Computed values

DFT (PBEsol) run on monoclinic Al3Sc3In2N8 in Pm, at the lattice parameters of In2Ga3Al3N8 finished: directional harmonic mean hole mass ⟨1/mh*⟩⁻¹ = 0.661 m0
r2SCAN meta-GGA run on TiVFe2 in P4/mmm, +2% biaxial strain in the (001) plane (remark: doubtful) finished: N(E) within ~0.2 eV of EF = 0.614 states/eV per atom, average vF = 3.750 10⁵ m/s, spin polarization ratio near the Fermi energy = 36.31 %, largest on-site spin moment = 1.593 μ_B
DFT (PBE) run on ZrTiGe2 in Amm2, -1.5% uniaxial strain along [100] finished: a-axis lattice constant = 7.438 Å, unit-cell edge length b = 3.885 Å, unit cell dimension c = 4.926 Å, crystal density = 6.635 g/cc, avg. NN distance rNN = 2.660 Å, min. Ge–1NN distance = 2.626 Å
MACE-MPA-0 (machine-learned potential) run on monoclinic CuAgSr4O8 in C2/m, (001)-plane biaxial strain: -1.5% finished: V/N = 14 Å³ per atom
PBE+D3(BJ) run on As in Cmce, at 0.5 GPa finished: N(E) within ~0.2 eV of EF = 0.095 states/eV per atom
HSE03 run on rhombohedral AlScLa2O6 in R-3 finished: calculated energy gap = 6.0 eV
Stillinger-Weber (force field) run on trigonal Zn2SeTe in P3m1, (11-20) in-plane biaxial strain of -1.5%, no out-of-plane cell relaxation finished: strain-induced change in total energy = 6.569 meV atom⁻¹, mean in-plane stress (negative in compression) = -2.850 GPa
Tersoff (force field) run on open-framework Si (Si24) in Cmcm finished: shear sound speed (polycrystalline) = 4.138 km s⁻¹, Debye characteristic temperature from elastic data = 491.8 K; vs measured: Si (Fd-3m): transverse speed of sound = 5.39 km/s (single crystal); Si (diamond, Fd-3m): Debye temperature = 647 K (0 K)
r2SCAN+rVV10 run on AuO2 in Fmmm, +3% biaxial strain in the (001) plane finished: maximum first-shell bond length around oxygen = 1.975 Å, relative change in the (001) interplanar spacing = -3.166 %
DFT (PBEsol) run on tetragonal ZnMgTe2 in P-4m2, (001) in-plane biaxial strain of +3%, no out-of-plane cell relaxation finished: strain-induced change in total energy = 14.36 meV atom⁻¹, mean in-plane stress (negative in compression) = 2.407 GPa
DFT (PBEsol) run on hexagonal Ni2PrSi3 in P6/mmm finished: V/N = 14 Å³ per atom
PET-OMAD-S (machine-learned potential) run on trigonal Ga3InB2Sb6 in P3m1 finished: E_form = 0.2 eV per atom
RPBE run on Ge3Si7 in Cm, -2.4% uniaxial strain along [010] (remark: doubtful: the gap is so narrow that the bands may be inverted) finished: directional harmonic mean hole mass ⟨1/mh*⟩⁻¹ = 0.183 m0
DFT (PBEsol) run on trigonal AlGaBN3 in P3m1 finished: effective mass of electrons = 0.40 m0
r2SCAN+D4 run on hexagonal La2O3 in P-3m1, +1.5% biaxial strain in the (10-10) plane, other dimensions held finished: strain-induced change in total energy = 5.209 meV atom⁻¹, mean in-plane stress (negative in compression) = 3.672 GPa
DFT (PBE) run on hexagonal ZrHfN2 in P-6m2, uniaxial [1-100] strain of +0.5% (remark: doubtful) finished: average vF = 4.597 10⁵ m/s
PET-OMAD-S (machine-learned potential) run on orthorhombic Ge2Si in Imm2 finished: E_form = 0.0 eV per atom
DFT (PBEsol) run on orthorhombic Zr2SrBa3O8 in Amm2, uniaxial [001] strain of -1.5% (remark: doubtful) finished: effective mass of electrons = 0.52 m0
DFT (PBEsol) run on trigonal Zn3MgO4 in P3m1 finished: V/N = 12 Å³ per atom
DFT (PBEsol) run on hexagonal VHfN2 in P-6m2 finished: V/N = 10 Å³ per atom
SevenNet-0+D3(BJ) (machine-learned potential) run on rhombohedral BiLiO3 in R-3 finished: V/N = 12 Å³ per atom
DFT (PBE) run on WMoO6 in P4cc, +0.5% biaxial strain in the (001) plane finished: V/N = 14 Å³ per atom
PET-OMat-S (machine-learned potential) run on CaF2-type NiSi2 finished: lowest Γ-point phonon frequency excluding acoustic modes (imaginary reported as negative) = 293.0 cm^-1
DFT-LDA run on tetragonal NbSrO3 in P4/mbm, uniaxial [001] strain of -0.8% finished: a-axis lattice constant = 5.620 Å, unit cell dimension c = 3.978 Å, crystal density = 6.040 g/cc, avg. NN distance rNN = 2.124 Å, min. Nb–1NN distance = 1.989 Å, maximum first-shell bond length around niobium = 2.004 Å